DFT results

Compound  Symmetry  Case  Theory  Remark  Result
N$_{2}$H$_{8}$AtCl  F$\bar{4}$3m, No. 216  at 6 GPa  DD-RSH-CAM  -  calculated minimum direct energy gap 6.628 eV
AlBNSb  Pmm2  -  MS-B86bl  -  density of electronic states g(E) within roughly 0.2 eV on either side of the Fermi level 0.243 states/eV per atom; avg. Fermi velocity v$_{F}$ 7.335 10⁵ m/s
BaGaNbO$_{5}$  C2/c, No. 15  -  GGA-PBEsol  -  V/N 14.3 Å³/atom
Ca2SiTe4  I-42m  -  r²SCAN  -  minimum optical phonon frequency ω$_{min}$ at the Γ point (imaginary modes negative) 20.27 1/cm; average ε$_{∞}$ 4.659; polarization-averaged long-wavelength refractive index 2.158
AlB$_{2}$N$_{3}$  Imm2, No. 44  -  HSE06+BSE  -  binding energy E$_{b}$ of the lowest-energy direct exciton 0.290 eV; index of refraction n at a wavelength of 589 nm accounting for electron-hole attraction 2.121
Ba2OsBiO6  R-3  -  B3LYP  not the ground state  magnetic moment 0.30 μ_B/atom
CoInSi  P2$_{1}$/m, No. 11  +2% biaxial strain in the (010) plane  HSE  without LO-TO splitting  highest optical phonon frequency at Γ 409 1/cm
BaMg$_{2}$AsSb  P3m1, No. 156  -  r²SCAN  -  V/N 29.7 Å³/atom